Lu3CuSiSe7 [P63]; r2SCAN; elastic shear modulus 28 GPa; elastic modulus 72 GPa